Calculated properties

r2SCAN run on NiAuSn (I4/mmm), +0.75% uniaxial strain along [100] finished: V/N = 17.3 Å³ per atom
HSE06 run on BaMgN4 (C2) finished: V/N = 15.6 Å³ per atom